DFT results

Al16Pd7Mg6 (space group Fm-3m) by DFT (r2SCAN) => states at the Fermi level per eV per atom of its element (Pd 4d) 0.11, states at the Fermi level per eV per atom of its element (Al 3p) 0.27
Hf4In2CP (space group P-3m1) by DFT (r2SCAN) => states at the Fermi level per eV per atom of its element (Hf 5d) 0.59, states at the Fermi level per eV per atom of its element (In 5s) 0.023, states at the Fermi level per eV per atom of its element (In 5p) 0.17, states at the Fermi level per eV per atom of its element (C 2p) 0.042, states at the Fermi level per eV per atom of its element (P 3p) 0.037
In7ZnBa2 (space group P-4m2) by DFT (r2SCAN) => states at the Fermi level per eV per atom of its element (Ba 5d) 0.29, states at the Fermi level per eV per atom of its element (Zn 3d) 0.007, states at the Fermi level per eV per atom of its element (In 5s) 0.044, states at the Fermi level per eV per atom of its element (In 5p) 0.28
Mg12Y (space group I4/mmm) by DFT (r2SCAN) => states at the Fermi level per eV per atom of its element (Y 4d) 1.26
GaRh2 (space group P63/mmc) by DFT (r2SCAN) => states at the Fermi level per eV per atom of its element (Rh 4d) 0.78, states at the Fermi level per eV per atom of its element (Ga 4s) 0.041, states at the Fermi level per eV per atom of its element (Ga 4p) 0.11
TiZrMg (space group Cmcm) by DFT (r2SCAN) => states at the Fermi level per eV per atom of its element (Zr 4d) 0.68, states at the Fermi level per eV per atom of its element (Ti 3d) 0.75
Ag4Cu (space group I4/mmm) by DFT (r2SCAN) => states at the Fermi level per eV per atom of its element (Cu 3d) 0.081, states at the Fermi level per eV per atom of its element (Ag 4d) 0.040
Y2Ag2Ge3 (space group Cmcm) by DFT (r2SCAN) => states at the Fermi level per eV per atom of its element (Y 4d) 0.42, states at the Fermi level per eV per atom of its element (Ag 4d) 0.045, states at the Fermi level per eV per atom of its element (Ge 4s) 0.022, states at the Fermi level per eV per atom of its element (Ge 4p) 0.17
Mg3Au4Ga4 (space group Immm) by DFT (r2SCAN) => states at the Fermi level per eV per atom of its element (Au 5d) 0.065, states at the Fermi level per eV per atom of its element (Ga 4s) 0.091, states at the Fermi level per eV per atom of its element (Ga 4p) 0.35
Sn2Ag2HfSc (space group P3m1) by DFT (r2SCAN) => states at the Fermi level per eV per atom of its element (Sc 3d) 0.73, states at the Fermi level per eV per atom of its element (Hf 5d) 0.90, states at the Fermi level per eV per atom of its element (Ag 4d) 0.056, states at the Fermi level per eV per atom of its element (Sn 5s) 0.013, states at the Fermi level per eV per atom of its element (Sn 5p) 0.15
Ir8Pd (space group I4/mmm) by DFT (r2SCAN) => states at the Fermi level per eV per atom of its element (Pd 4d) 0.51, states at the Fermi level per eV per atom of its element (Ir 5d) 1.03
CrPdPt6 (space group P4/mmm) by DFT (r2SCAN) => states at the Fermi level per eV per atom of its element (Cr 3d) 1.21, states at the Fermi level per eV per atom of its element (Pd 4d) 0.99, states at the Fermi level per eV per atom of its element (Pt 5d) 1.21
ZnCuFe (space group I4mm) by DFT (r2SCAN) => states at the Fermi level per eV per atom of its element (Fe 3d) 0.69, states at the Fermi level per eV per atom of its element (Cu 3d) 0.11, states at the Fermi level per eV per atom of its element (Zn 3d) 0.010
AlAu7Ag4 (space group P-3m1) by DFT (r2SCAN) => states at the Fermi level per eV per atom of its element (Ag 4d) 0.040, states at the Fermi level per eV per atom of its element (Au 5d) 0.084, states at the Fermi level per eV per atom of its element (Al 3p) 0.27
VMn2Pd5 (space group Pbam) by DFT (r2SCAN) => states at the Fermi level per eV per atom of its element (V 3d) 1.79, states at the Fermi level per eV per atom of its element (Mn 3d) 0.29, states at the Fermi level per eV per atom of its element (Pd 4d) 0.30
Co2MnW (space group P4/mmm) by DFT (r2SCAN) => states at the Fermi level per eV per atom of its element (W 5d) 1.30, states at the Fermi level per eV per atom of its element (Mn 3d) 0.35, states at the Fermi level per eV per atom of its element (Co 3d) 0.31
Zr3Te (space group P4/mmm) by DFT (r2SCAN) => states at the Fermi level per eV per atom of its element (Zr 4d) 0.80, states at the Fermi level per eV per atom of its element (Te 5s) 0.025, states at the Fermi level per eV per atom of its element (Te 5p) 0.072
BaCa4Au5 (space group P4/mmm) by DFT (r2SCAN) => states at the Fermi level per eV per atom of its element (Ba 5d) 1.00, states at the Fermi level per eV per atom of its element (Ca 3d) 0.59, states at the Fermi level per eV per atom of its element (Au 5d) 0.048
BiAg3Ba2Sb4 (space group P-4m2) by r2SCAN+rVV10 => states at the Fermi level per eV per atom of its element (Ba 5d) 0.11, states at the Fermi level per eV per atom of its element (Ag 4d) 0.039, states at the Fermi level per eV per atom of its element (Bi 6s) 0.008, states at the Fermi level per eV per atom of its element (Bi 6p) 0.24, states at the Fermi level per eV per atom of its element (Sb 5s) 0.031, states at the Fermi level per eV per atom of its element (Sb 5p) 0.26
InF (space group Pnma) by r2SCAN+rVV10 => states at the Fermi level per eV per atom of its element (In 5s) 0.029, states at the Fermi level per eV per atom of its element (In 5p) 0.096, states at the Fermi level per eV per atom of its element (F 2p) 0.012
Ca4PtGa (space group C2/c) by DFT (r2SCAN) => states at the Fermi level per eV per atom of its element (Ca 3d) 0.42, states at the Fermi level per eV per atom of its element (Pt 5d) 0.089, states at the Fermi level per eV per atom of its element (Ga 4s) 0.027, states at the Fermi level per eV per atom of its element (Ga 4p) 0.96
Au4GaBi5 (space group C2/m) by r2SCAN+rVV10 => states at the Fermi level per eV per atom of its element (Au 5d) 0.083, states at the Fermi level per eV per atom of its element (Ga 4s) 0.10, states at the Fermi level per eV per atom of its element (Ga 4p) 0.31, states at the Fermi level per eV per atom of its element (Bi 6s) 0.022, states at the Fermi level per eV per atom of its element (Bi 6p) 0.54
Y4GeSi3 (space group Pmm2) by DFT (r2SCAN) => states at the Fermi level per eV per atom of its element (Y 4d) 0.70, states at the Fermi level per eV per atom of its element (Ge 4s) 0.005, states at the Fermi level per eV per atom of its element (Ge 4p) 0.16, states at the Fermi level per eV per atom of its element (Si 3p) 0.16
SnPt3Sr2Ge4 (space group P-4m2) by DFT (r2SCAN) => states at the Fermi level per eV per atom of its element (Sr 4d) 0.30, states at the Fermi level per eV per atom of its element (Pt 5d) 0.25, states at the Fermi level per eV per atom of its element (Sn 5s) 0.092, states at the Fermi level per eV per atom of its element (Sn 5p) 0.16, states at the Fermi level per eV per atom of its element (Ge 4s) 0.073, states at the Fermi level per eV per atom of its element (Ge 4p) 0.35
Hf2MnZn (space group P4/mmm) by DFT (r2SCAN) => states at the Fermi level per eV per atom of its element (Hf 5d) 0.64, states at the Fermi level per eV per atom of its element (Mn 3d) 0.96, states at the Fermi level per eV per atom of its element (Zn 3d) 0.013
IrLaBa2O6 (space group R-3) by DFT (r2SCAN) => states at the Fermi level per eV per atom of its element (Ba 5d) 0.057, states at the Fermi level per eV per atom of its element (La 5d) 0.12, states at the Fermi level per eV per atom of its element (La 4f) 0.037, states at the Fermi level per eV per atom of its element (Ir 5d) 1.54, states at the Fermi level per eV per atom of its element (O 2p) 0.16
Y6PdAl2 (space group P42/mnm) by DFT (r2SCAN) => states at the Fermi level per eV per atom of its element (Y 4d) 0.89, states at the Fermi level per eV per atom of its element (Pd 4d) 0.18, states at the Fermi level per eV per atom of its element (Al 3p) 0.30
ScNi2Ga2 (space group I4/mmm) by DFT (r2SCAN) => states at the Fermi level per eV per atom of its element (Sc 3d) 0.93, states at the Fermi level per eV per atom of its element (Ni 3d) 0.51, states at the Fermi level per eV per atom of its element (Ga 4s) 0.032, states at the Fermi level per eV per atom of its element (Ga 4p) 0.46
PdPtSe4 (space group C2/m) by r2SCAN+rVV10 => states at the Fermi level per eV per atom of its element (Pd 4d) 0.38, states at the Fermi level per eV per atom of its element (Pt 5d) 0.15, states at the Fermi level per eV per atom of its element (Se 4p) 0.31
SnCu2Sr2 (space group Immm) by DFT (r2SCAN) => states at the Fermi level per eV per atom of its element (Sr 4d) 0.33, states at the Fermi level per eV per atom of its element (Cu 3d) 0.051, states at the Fermi level per eV per atom of its element (Sn 5s) 0.014, states at the Fermi level per eV per atom of its element (Sn 5p) 0.22
SnZrAg2 (space group P4/mmm) by DFT (r2SCAN) => states at the Fermi level per eV per atom of its element (Ag 4d) 0.049, states at the Fermi level per eV per atom of its element (Zr 4d) 0.95, states at the Fermi level per eV per atom of its element (Sn 5s) 0.006, states at the Fermi level per eV per atom of its element (Sn 5p) 0.19
Zn2AgLa8 (space group C2/m) by DFT (r2SCAN) => states at the Fermi level per eV per atom of its element (La 5d) 0.92, states at the Fermi level per eV per atom of its element (La 4f) 0.098, states at the Fermi level per eV per atom of its element (Ag 4d) 0.057, states at the Fermi level per eV per atom of its element (Zn 3d) 0.017